- LiAgCl2 in R-3m, [0001] axis strained by +1%, remaining dimensions unchanged: PBE+D3 strain energy 0.415 meV per atom, uniaxial tensile stress (negative in compression) 0.670 GPa
- Ba2LaSbO6 in R-3, +2.25% shear strain between [1-100] and [11-20]: r2SCAN meta-GGA strain energy 0.915 meV per atom, shear stress τ 0.897 GPa
- TiSiC2 in P3m1, +2.4% biaxial strain in the (0001) plane: DFT (PBE) strain energy 15.21 meV per atom, ⟨σ∥⟩ (tension positive) 8.312 GPa
- zinc-blende ZnSe in F-43m, -4.5% biaxial strain in the (001) plane, other dimensions held: DFT-LDA strain energy 47.89 meV per atom, ⟨σ∥⟩ (tension positive) -8.644 GPa
- TaTiC in Imma, +2.25% isotropic strain within the (001) plane: DFT (PBEsol) strain energy 2.190 meV per atom, ⟨σ∥⟩ (tension positive) 1.599 GPa
- ordered NaCl0.5Br0.5 in R-3m, +2% isotropic strain within the (10-10) plane: MACE-MPA-0+D3(BJ) (machine-learned potential) strain energy 2.582 meV per atom, ⟨σ∥⟩ (tension positive) 0.847 GPa
- Ni2Pt5CoFe2 in P4mm, (100) in-plane biaxial strain of +1%, no out-of-plane cell relaxation: PET-OMat-S (machine-learned potential) strain energy 3.778 meV per atom, ⟨σ∥⟩ (tension positive) 4.344 GPa
- CuAg in P3m1, -0.75% isotropic strain within the (11-20) plane: DFT (PBEsol) (remark: doubtful) strain energy 0.738 meV per atom
- ordered Hg0.5Zn0.5S in Cm, +1.5% isotropic strain within the (010) plane: PBEsol+D3(BJ) strain energy 2.796 meV per atom, ⟨σ∥⟩ (tension positive) 1.412 GPa
- NiPtCoFe in Pmmm, ε_[001] = -0.8%, uniaxial: PET-OMat-S (machine-learned potential) strain energy 0.463 meV per atom, uniaxial tensile stress (negative in compression) -1.508 GPa
- ordered Sn0.5GeSi1.5N4 in Pm, ε_[010] = +2%, uniaxial: DFT (PBE) strain energy 5.244 meV per atom, uniaxial tensile stress (negative in compression) 6.956 GPa
- Zn5S2Se3 in I-4m2, +0.5% biaxial strain in the (100) plane: PET-OMAD-S (machine-learned potential) strain energy 0.417 meV per atom, ⟨σ∥⟩ (tension positive) 0.632 GPa
- BaSrRu2O6 in Imm2, +1.5% uniaxial strain along [010]: SevenNet-0 (machine-learned potential) strain energy 1.022 meV per atom, uniaxial tensile stress (negative in compression) 1.677 GPa
- ordered Hg0.5Zn0.5Se in P3m1, ε_[0001] = -1%, uniaxial: SevenNet-l3i5 (machine-learned potential) strain energy 0.590 meV per atom, uniaxial tensile stress (negative in compression) -0.691 GPa
- Mg2TiGeO6 in R3, +1.6% biaxial strain in the (0001) plane, other dimensions held: rigid-ion Morse (force field) strain energy 7.661 meV per atom, ⟨σ∥⟩ (tension positive) 7.226 GPa
- ordered SnS0.5Se1.5 in P-3m1, (0001) in-plane biaxial strain of +1%, no out-of-plane cell relaxation: PBE+D3 strain energy 2.027 meV per atom, ⟨σ∥⟩ (tension positive) 1.234 GPa
- Na4SnO4 (sodium orthostannate) in P-1, ε_[001] = +1%, uniaxial: DFT (PBE) strain energy 0.273 meV per atom, uniaxial tensile stress (negative in compression) 0.539 GPa
- ilmenite cadmium metastannate, -1% isotropic strain within the (0001) plane: DFT (PBEsol) strain energy 2.539 meV per atom, ⟨σ∥⟩ (tension positive) -2.965 GPa
- Ga2Al4As3Sb3 in Cm, +1.5% biaxial strain in the (100) plane: PET-OMAD-S (machine-learned potential) strain energy 2.867 meV per atom, ⟨σ∥⟩ (tension positive) 1.176 GPa
- Al6WTi in P4/mmm, -0.8% isotropic strain within the (001) plane: PET-OMAD-S (machine-learned potential) strain energy 2.023 meV per atom, ⟨σ∥⟩ (tension positive) -2.700 GPa
- thiospinel Ni2CoS4 in Fd-3m, +2% isotropic strain within the (100) plane: PET-MAD-S 1.6 (machine-learned potential) strain energy 7.408 meV per atom, ⟨σ∥⟩ (tension positive) 4.003 GPa
- CuNiCo in I4mm, ε_[110] = -1%, uniaxial: PET-OMat-S (machine-learned potential) strain energy 0.402 meV per atom, uniaxial tensile stress (negative in compression) -1.156 GPa
- spinel zinc indate in Fd-3m, ε_[001] = -1.2%, uniaxial: DFT (PBE) strain energy 0.778 meV per atom, uniaxial tensile stress (negative in compression) -1.437 GPa
- Ge5Si in Imm2, -0.5% biaxial strain in the (001) plane: DFT (PBEsol) strain energy 0.497 meV per atom, ⟨σ∥⟩ (tension positive) -0.685 GPa